Computed values

compound	space group	case	theory	remark	result
HfZrO4	Pc	F on O's site, polar orthorhombic phase, Hf and Zr in alternate (001) planes, charge -1, at a 3-fold site of O, C1 symmetry	r2SCAN	-	interatomic distance d_F–Zr from the defect F, averaged over 2 adjacent Zr atoms 2.228 Å; net spin magnetic moment 0 μB
top-layer SnSSe (S-Sn-Se from the bottom) over bottom-layer GaSe, AbbA CbA stacking	-	stacking sequence read from the bottom up, capital letters denote anions, lattice-matched by strain	rev-vdW-DF2	not checked against measurements	absolute VBM position (referenced to the vacuum above) -5.731 eV; conduction-band minimum (CBM) measured from the upper-surface vacuum level -5.327 eV
clean W(110) surface	-	C atom (in C6H6N; bonded to H and 2 C, and to W of the surface; C-C 1.46 to 1.47 Å, C-surface W 2.18 Å; one of 3 alike) of the adsorbed product of the step aniline → NHPh* + H* (aniline dissociates at a bond to H), at a coverage of 0.88/nm²	PBEsol ΔSCF on r2SCAN+rVV10 geometries	not checked against measurements; the product may have lower forms	core-level C 1s binding-energy shift (relative to C bonded to H and 2 C in gaseous aniline, C-C 1.39 to 1.40 Å, after adding the adsorbate-free surface's work function) -0.97 eV
I loss from SiH2I2* to give SiH2I* and I* on the Si-terminated (10-12) facet of NbSi2 already carrying 6.5 Br adatoms per nm²	-	in-plane cell area 1.53 nm²	rev-vdW-DF2	the surface itself rearranges; the layer rearranges into a higher form than its reference, and a lower one may exist; the barrier may be too low, as DFT didn't follow the whole path	d(I–Si) at the transition state for the bond being cleaved 2.97 Å; rigid-slab imaginary frequency at the first-order saddle point, given as a positive number 73 1/cm; net adsorbate charge at the transition state from Bader analysis -0.21 e; ΔZPE‡ (forward) -0.04 eV
decomposition of adsorbed CHCHCH to adsorbed C2H2 and adsorbed CH on Co/Si-terminated CoSi2(110)	-	-	harmonic transition-state theory on RPBE//rev-vdW-DF2	the barrier may be too low, as DFT didn't follow the whole path; a much lower path may exist	decadic logarithm of the forward rate coefficient in s⁻¹ at 200 °C -9.2; decadic logarithm of the forward rate coefficient in s⁻¹ at 300 °C -5.2; decadic logarithm of the forward rate coefficient in s⁻¹ at 400 °C -2.4; log10(k_rev/s⁻¹) at 300 °C, per site at unit coverages 0.8
amorphous gallium-zinc oxide (1:1 Ga:Zn)	-	Ga atom (with a share of the trapped electrons; neighbours O at 1.91, 1.91 and 1.94 Å; nearest metal Ga at 2.49 Å; 1.78 Å from the defect) at an O vacancy holding one H (charge -1; as H on metal; the missing O was bonded to 2 Ga and 1 Zn; nearest metals Ga at 1.2 Å, Ga at 1.8 Å, Zn at 2.1 Å, Ga at 3.4 Å and Ga at 3.7 Å)	r2SCAN ΔSCF	not checked against measurements; a learned potential made the glass; metals trap two of the electrons; without the cell's charged background, about 0.2 eV higher per unit of positive charge	gallium 2p core-level binding energy minus its mean value in the film without defects -0.28 eV
the gas-phase protolysis HfF3I + HI → HfF2I2 + HF	-	-	transition-state theory with Eckart tunneling on ωB97M-V//ωB97X-D3(BJ)	this method missed its lab check on rates	base-10 logarithm of the limiting high-pressure rate constant k_∞ in cm³ molecule⁻¹ s⁻¹ at 100 °C -18.6; base-10 logarithm of the limiting high-pressure rate constant k_∞ in cm³ molecule⁻¹ s⁻¹ at 200 °C -17.5; base-10 logarithm of the limiting high-pressure rate constant k_∞ in cm³ molecule⁻¹ s⁻¹ at 300 °C -16.7; base-10 logarithm of the limiting high-pressure rate constant k_∞ in cm³ molecule⁻¹ s⁻¹ at 400 °C -16.1
amorphous InGaZnO4 generated with a cooling rate of 270 K/ps	-	Zn atom (bonded to 5 O; 2.52 Å from the defect) at two interstitial H from a split H2 (charge 0; as one H on metal and a hydroxyl; the metals nearest to either H are Zn at 1.7 Å, In at 2.1 Å, Zn at 2.5 Å, Zn at 2.5 Å and In at 2.7 Å)	r2SCAN	such values missed their lab check; a learned potential made the glass	⁶⁷Zn C_Q 22.8 MHz; asymmetry η_Q of the quadrupole coupling tensor 0.78
Ni2Si	Pnma	W migration by the vacancy mechanism, on Ni's site, paired with a vacancy of Ni, axes b < a < c	RPBE on r2SCAN geometries	the same calculation in r2SCAN missed its lab check	Q at fixed vacancy concentration 1.50 eV
amorphous indium-zinc oxide (1:2 In:Zn)	-	O atom (bonded to 1 In and 3 Zn; 2.75 Å from the defect) at an O vacancy holding one H (charge -1; as H on metal; the missing O was bonded to 1 In and 3 Zn; nearest metals Zn at 1.9 Å, Zn at 2.1 Å, In at 2.3 Å, Zn at 2.4 Å and Zn at 2.8 Å)	LAK on r2SCAN geometries	such values missed their lab check; a learned potential made the glass; it may ionize in a larger cell; metals trap two of the electrons, and in HSE06 such forms are almost never as stable as charge +1	¹⁷O QCC (C_Q) 1.68 MHz
the product complex of the gas-phase ligand exchange Ga(CH3)2F + Al(CH3)3 → Ga(CH3)3 + Al(CH3)2F	-	singlet	PW6B95-D3(BJ)//ωB97X-D3(BJ)	not checked against measurements	298 K enthalpy referenced to the isolated reactants -145.5 kJ/mol
low-cristobalite SiO2(101) (single-silanol coverage: 4.9 nm⁻²)	-	band of the O-H stretch of hydrogen-bonded OH bonded to Si (the higher in wavenumber of 2 such; one mode per cell) at the reacting site after the step O-Hf(C5H5)(NMe2)2* → O-HfH(C5H5)(NMe2)* + MeN=CH2 (earlier: HfCp(NMe2)3 binds at O-H and loses NMe2 as HNMe2), in-plane cell area of 1.6 nm²	r2SCAN+rVV10	such values missed their lab check in r2SCAN+rVV10; the product may have lower forms; rough for a hydrogen-bonded group	Morse-corrected vibrational frequency 3305 1/cm
monoclinic Ga2O3	-	Ga-site Hg, charge 0, spin 1/2, on the Ga site with 6 O at a mean 2.00 Å, about C1 symmetry, nucleus: O with 3 Ga at 1.88 to 2.13 Å and 1 Hg at 2.15 Å, 2.15 Å from the atom with the most spin	HSE06	-	local p-channel spin population (PAW-sphere projection) 0.183 electrons
Si-I	-	Cu in an interstitial position paired with a substitutional Ge impurity, charge 0, spin 1/2, about C2v symmetry, nucleus: Ge with 4 Si at 2.39 to 2.44 Å and 1 Cu at 2.79 Å, part of the defect, 2.79 Å from the atom with the most spin	HSE06	probably depends on the cell's size; the isotropic part lacks core polarization	isotropic component of the germanium-73 hyperfine tensor -17.5 MHz; ⁷³Ge anisotropic hf coupling A_aniso (A∥ = A_iso + 2A_aniso) -0.11 MHz
reaction Ni(tmeda)Cl2* + Al(CH3)3* → Ni(tmeda)Cl* + Al(CH3)3Cl* on Ni(111)	-	tmeda: tetramethylethylenediamine	RPBE//rev-vdW-DF2	the path may rise further; only an estimate, as no saddle converged	activation barrier with respect to the separately adsorbed reactants 0.06 eV
layered hexagonal (held flat) AlN with Ca on 8.33% of the cation sites and Zr on 8.33% of the cation sites	-	clamped to the wurtzite phase's (0001) plane at +1% biaxial strain, one quasi-random Al40Ca4Zr4N48 cell	r2SCAN+rVV10	not checked against measurements	energy relative to the wz film 297.3 meV per formula unit
Rh(EtCp)(CO)2 adsorbed on Rh(111) precovered with 7.6 CO per nm²	-	1.57 nm² cell	RPBE//rev-vdW-DF2	the same calculation in rev-vdW-DF2 missed its lab check on clean surfaces	adsorbate binding energy (negative = attractive) -0.14 eV
Al(iPr-amd)(C2H5)2 adsorbed on Al/Cu-terminated θ-CuAl2(101)	-	iPr-amd: N,N'-diisopropylacetamidinate	optB88-vdW//rev-vdW-DF2	the same calculation in rev-vdW-DF2 missed its lab check on binding energies	harmonic Gibbs free energy of adsorption at 10 Pa and 200 °C 0.41 eV; harmonic Gibbs free energy of adsorption at 10 Pa and 300 °C 0.75 eV; harmonic Gibbs free energy of adsorption at 10 Pa and 400 °C 1.08 eV
amorphous In-Ga oxide (In:Ga = 3:1)	-	O atom (bonded to 2 In and 1 Ga; to 3 In and 1 Ga without the defect; 2.75 Å from the defect) at an O vacancy holding one H (charge +1; as H on metal; the missing O was bonded to 3 In and 1 Ga; nearest metals In at 2.1 Å, In at 2.1 Å, Ga at 2.4 Å, In at 2.6 Å and In at 3.6 Å)	HSE06 on r2SCAN geometries	such values missed their lab check; a learned potential made the glass	¹⁷O QCC (C_Q) 2.99 MHz
solid Lu(phen)(acac)3	-	molecular crystal, SG P21/c, 4 f.u./primitive cell, hypothetical packing modeled on the Er analog	r2SCAN-D4//rev-vdW-DF2	the same calculation in rev-vdW-DF2 missed its lab check on differences between like compounds	static sublimation energy without vibrational contributions 182.0 kJ/mol; heat of sublimation at 298 K (approximated as static energy − 2RT) 177.1 kJ/mol; change in D4 dispersion energy on sublimation (static, gas minus crystal) 103.9 kJ/mol
CHOH/Ru(0001) with 2.5 acac nm⁻² preadsorbed	-	1.59 nm² cell, acac: acetylacetonate	rev-vdW-DF2	this method missed its lab check on clean surfaces; an adsorbed state may be short-lived; the clean surface's cell may differ in width	adsorption energy penalty vs. the clean surface (positive = weaker binding) 0.06 eV
hydroxylated monoclinic HfO2(001), with 7.6 bridging OH per nm², then modified (added HF: 0.9 per nm²)	-	recoil ejection of HfF from the surface, 18.02 eV recoil of HfF as a whole along the outward surface normal, 6 Hf-O bonds to the surface, Hf 1.90 Å below the highest atom, 1.06 nm² cell, 0 K, single trajectory, departing fragment = kicked atoms plus any ligands still attached, minus any atoms that broke away	r2SCAN molecular dynamics	may be off, as the trajectory didn't conserve energy well	maximum force holding the departing fragment back 5.19 eV/Å; Δz at F_max for the departing fragment 1.54 Å
the reaction MoCl5* + Al* → MoCl4* + AlCl* on Mo(321) precovered with 5.4 Al per nm²	-	1.11 nm² cell	harmonic transition-state theory on rev-vdW-DF2	this method missed its lab check on clean surfaces' barriers; it may split as it lands; may be too fast, as any rise to the separated fragments isn't counted	log₁₀(k_1/s⁻¹), forward step, per site with θ = 1 for each adsorbed reactant, T = 200 °C 10.8; log₁₀(k_1/s⁻¹), forward step, per site with θ = 1 for each adsorbed reactant, T = 300 °C 11.2; log₁₀(k_1/s⁻¹), forward step, per site with θ = 1 for each adsorbed reactant, T = 400 °C 11.5
Mg on Ga's site near the interface of amorphous Al2O3 on amorphous InGaZnO4	-	0.2 Å into the amorphous InGaZnO4 from interface 2, at a site bonded to 5 O	HISS	one site in one model; a metastable level in HSE06; the same calculation in HSE06 missed its lab check	E_t − E_v (0/-1), a-InGaZnO4 2.12 eV